unsupported 6-cation-layer (001) slab cleaved from ferroelectric o-HfO₂ (Pca21), polar axis c, 1×2 cell, with 2 × (OH⁻ added on the positive face and H⁺ added on the negative face), doped with 1 Y for Hf and 1 interstitial H per 52 Å² cell, dopants in the outermost cation layer at the polarization's negative face by r2SCAN on r2SCAN+rVV10 geometries (remark: not checked against measurements; sensitive to the arrangement of H) → E_vac offset change vs. undoped film (P+ face minus P− face) 0.17 eV
a free-standing (001) film of 6 cation layers cut from polar orthorhombic (Pca21) ZrO2, polar axis c, 1×2 cell, with 2 × (OH⁻ added on the positive face and H⁺ added on the negative face), doped with 1 Al for Zr and 1 interstitial H per 53 Å² cell, dopants in the outermost cation layer at the polarization's negative face by r2SCAN+rVV10 (remark: not checked against measurements; sensitive to the arrangement of H) → E_vac offset change vs. undoped film (P+ face minus P− face) -1.42 eV
unsupported 6-cation-layer (001) slab cleaved from ferroelectric o-HfO₂ (Pca21), polar axis c, 1×2 cell, with 2 × (OH⁻ added on the positive face and H⁺ added on the negative face), doped with 1 Al for Hf and 1 interstitial H per 52 Å² cell, dopants in the middle layers by LDA on r2SCAN+rVV10 geometries (remark: not checked against measurements; sensitive to the arrangement of H; its sign can depend on which middle layer the dopants took) → E_vac offset change vs. undoped film (P+ face minus P− face) 0.08 eV
unsupported 6-cation-layer (001) slab cleaved from ferroelectric o-HfO₂ (Pca21), polar axis c, 1×2 cell, with 2 × (OH⁻ added on the positive face and H⁺ added on the negative face), doped with 1 Ce for Hf per 52 Å² cell, dopants in the outermost cation layer at the polarization's positive face by LDA on r2SCAN+rVV10 geometries (remark: not checked against measurements; sensitive to the arrangement of H) → E_vac offset change vs. undoped film (P+ face minus P− face) 0.01 eV
a free-standing (001) film of 6 cation layers cut from polar orthorhombic (Pca21) ZrO2, polar axis c, 1×2 cell, with 2 × (OH⁻ added on the positive face and H⁺ added on the negative face), doped with 1 Ge for Zr per 53 Å² cell, dopants in the outermost cation layer at the polarization's positive face by r2SCAN+rVV10 (remark: not checked against measurements; sensitive to the arrangement of H) → E_vac offset change vs. undoped film (P+ face minus P− face) -0.09 eV
unsupported 6-cation-layer (001) slab cleaved from ferroelectric o-HfO₂ (Pca21), polar axis c, 1×2 cell, with 2 × (OH⁻ added on the positive face and H⁺ added on the negative face), doped with 1 Zr for Hf per 52 Å² cell, dopants in the middle layers by PBEsol on r2SCAN+rVV10 geometries (remark: not checked against measurements; sensitive to the arrangement of H; its sign can depend on which middle layer the dopants took) → E_vac offset change vs. undoped film (P+ face minus P− face) 0.01 eV
a free-standing (001) film of 6 cation layers cut from polar orthorhombic (Pca21) Hf0.5Zr0.5O2, polar axis c, Hf and Zr in alternate planes, 1×2 cell, with 2 × (OH⁻ added on the positive face and H⁺ added on the negative face), doped with 1 Ge for Hf per 53 Å² cell, dopants in the outermost cation layer at the polarization's positive face by PBEsol on r2SCAN+rVV10 geometries (remark: not checked against measurements; sensitive to the arrangement of H) → E_vac offset change vs. undoped film (P+ face minus P− face) -0.04 eV
unsupported 6-cation-layer (001) slab cleaved from ferroelectric o-ZrO₂ (Pca21), polar axis c, 1×2 cell, with 2 × (OH⁻ added on the positive face and H⁺ added on the negative face), doped with 1 Ti for Zr per 53 Å² cell, dopants in the outermost cation layer at the polarization's negative face by r2SCAN+rVV10 (remark: not checked against measurements; sensitive to the arrangement of H) → E_vac offset change vs. undoped film (P+ face minus P− face) -0.02 eV
unsupported 6-cation-layer (001) slab cleaved from ferroelectric o-HfO₂ (Pca21), polar axis c, 1×2 cell, with 2 × (OH⁻ added on the positive face and H⁺ added on the negative face), doped with 2 Lu for Hf and 1 O vacancy per 52 Å² cell, dopants in the outermost cation layer at the polarization's negative face by PBEsol on r2SCAN+rVV10 geometries (remark: not checked against measurements; sensitive to the arrangement of H) → E_vac offset change vs. undoped film (P+ face minus P− face) 0.16 eV
a free-standing (001) film of 6 cation layers cut from polar orthorhombic (Pca21) Hf0.5Zr0.5O2, polar axis c, Hf and Zr in alternate planes, 1×2 cell, with 2 × (OH⁻ added on the positive face and H⁺ added on the negative face), doped with 2 Gd for Hf and 1 O vacancy per 53 Å² cell, dopants in the outermost cation layer at the polarization's positive face by r2SCAN on r2SCAN+rVV10 geometries (remark: not checked against measurements; includes a lasting rearrangement of the host; sensitive to the arrangement of H) → E_vac offset change vs. undoped film (P+ face minus P− face) 0.02 eV
unsupported 6-cation-layer (001) slab cleaved from ferroelectric o-Hf₀.₅Zr₀.₅O₂ (Pca21), polar axis c, Hf and Zr in alternate planes, 1×2 cell, with 2 × (OH⁻ added on the positive face and H⁺ added on the negative face), doped with 1 Si for Hf per 53 Å² cell, dopants in the middle layers by r2SCAN+rVV10 (remark: not checked against measurements; the doped film is only metastable; sensitive to the arrangement of H; its sign can depend on which middle layer the dopants took) → E_vac offset change vs. undoped film (P+ face minus P− face) 1.11 eV
a free-standing (001) film of 6 cation layers cut from polar orthorhombic (Pca21) HfO2, polar axis c, 1×2 cell, with 2 × (OH⁻ added on the positive face and H⁺ added on the negative face), doped with 2 In for Hf and 1 O vacancy per 52 Å² cell, dopants in the outermost cation layer at the polarization's negative face by LDA on r2SCAN+rVV10 geometries (remark: not checked against measurements; sensitive to the arrangement of H) → E_vac offset change vs. undoped film (P+ face minus P− face) -0.13 eV
unsupported 6-cation-layer (001) slab cleaved from ferroelectric o-HfO₂ (Pca21), polar axis c, 1×2 cell, with 2 × (OH⁻ added on the positive face and H⁺ added on the negative face), doped with 1 La for Hf and 1 F for O per 52 Å² cell, dopants in the outermost cation layer at the polarization's negative face by LDA on r2SCAN+rVV10 geometries (remark: not checked against measurements; sensitive to the arrangement of H) → E_vac offset change vs. undoped film (P+ face minus P− face) 0.21 eV